First-principles data

1. the gas-phase dissociative electron attachment e⁻ + GeMe3I → GeMe3 + I⁻: CCSD(T)//ωB97X-D3(BJ) (remark: not checked against measurements) thermochemical threshold E_th(0 K) 0.22 eV
2. PCl⁺ + H + 2e⁻ channel in electron ionization of gaseous PHCl: PBE0-D3(BJ)//ωB97X-D3(BJ) (remark: not checked against measurements) thermochemical threshold E_th(0 K) 12.23 eV
3. fragmentation of gaseous SnH2(NH2) into SnH2 and NH2⁻ upon electron capture: PBE0-D3(BJ)//ωB97X-D3(BJ) (remark: not checked against measurements) thermochemical threshold E_th(0 K) 1.56 eV
4. polar dissociation of an isolated Pt(O2CH)2 molecule to Pt(O2CH)⁺ and O2CH⁻ by electron impact: PBE0-D3(BJ)//ωB97X-D3(BJ) (remark: not checked against measurements) thermochemical threshold E_th(0 K) 9.77 eV
5. gas-phase DEA reaction SF2Br + e⁻ → SF2⁻ + Br: PBE0-D3(BJ)//ωB97X-D3(BJ) (remark: not checked against measurements) thermochemical threshold E_th(0 K) -0.76 eV
6. gas-phase dissociative ionization e⁻ + AsEt → As⁺ + C2H5 + 2 e⁻: r²SCAN-D4//ωB97X-D3(BJ) (remark: not checked against measurements; an atom's spin-orbit lowering may be too small) thermochemical threshold E_th(0 K) 12.14 eV
7. gas-phase dissociative electron attachment e⁻ + Cu(acac)(CO) → Cu(acac)⁻ + CO, acac: acetylacetonato: PBE0-D3(BJ)//ωB97X-D3(BJ) (remark: not checked against measurements) thermochemical threshold E_th(0 K) 1.23 eV
8. formation of the RuBr2⁺/Br⁻ ion pair in electron collisions with free RuBr3 molecules: r²SCAN-D4//ωB97X-D3(BJ) (remark: not checked against measurements; a ground state's spin is unsure) thermochemical threshold E_th(0 K) 8.09 eV
9. gas-phase dissociative electron attachment e⁻ + Nb(O)Me → NbO⁻ + CH3: ωB97M-V//ωB97X-D3(BJ) (remark: not checked against measurements) thermochemical threshold E_th(0 K) 1.47 eV
10. the gas-phase dissociative ionization e⁻ + MoCl2(OH) → MoCl2⁺ + OH + 2 e⁻: r²SCAN-D4//ωB97X-D3(BJ) (remark: not checked against measurements) thermochemical threshold E_th(0 K) 12.79 eV
11. Cl⁻ production by DEA to gas-phase TiClI with TiI as the neutral fragment: CCSD(T)//ωB97X-D3(BJ) (remark: not checked against measurements) thermochemical threshold E_th(0 K) 1.63 eV
12. dissociative ionization of gaseous CoF(CO) into Co(CO) + F⁺ + 2 e⁻ by electron impact: r²SCAN-D4//ωB97X-D3(BJ) (remark: not checked against measurements) thermochemical threshold E_th(0 K) 23.10 eV
13. gas-phase dissociative ionization e⁻ + ZnMe(hfac) → Zn(hfac)⁺ + CH3 + 2 e⁻, hfac: hexafluoroacetylacetonato: r²SCAN-D4//ωB97X-D3(BJ) (remark: not checked against measurements) thermochemical threshold E_th(0 K) 10.94 eV
14. gas-phase dissociative electron attachment e⁻ + MoCpCl(CO) → MoCp(CO)⁻ + Cl: r²SCAN-D4//ωB97X-D3(BJ) (remark: not checked against measurements; a ground state's spin is unsure) thermochemical threshold E_th(0 K) 3.73 eV
15. PdBr⁺ + O + 2e⁻ channel in electron ionization of gaseous PdOBr: r²SCAN-D4//ωB97X-D3(BJ) (remark: not checked against measurements) thermochemical threshold E_th(0 K) 12.34 eV
16. Cl⁻ production by DEA to gas-phase MoHCl2 with MoHCl as the neutral fragment: PBE0-D3(BJ)//ωB97X-D3(BJ) (remark: not checked against measurements) thermochemical threshold E_th(0 K) 0.40 eV